[r²SCAN] Al3LaH12 [No. 166]: shortest Al–H bond length = 1.64 Å, shortest La–H bond length = 2.39 Å